Calculated properties

r²SCAN+rVV10 predicts that the band of the bend of OH bonded to Hf and Si (mixed with the Si-O stretch of O bonded to Hf and Si; one mode per cell) at the reacting site after the step O-H* + O-Hf(OH)3* → (O)2Hf(OH)2* + H2O (earlier: HfCl4 binds at O-H and loses Cl as HCl, then H2O replaces the grafted group's Cl with OH, releasing HCl (three times)) on amorphous SiO2 with 4.1 OH/nm² (cell area 1.5 nm²) (remark: such values missed their lab check in r2SCAN+rVV10; one small patch, and a learned potential made the glass; the product may have lower forms) has a harmonic frequency of 1030 cm-1.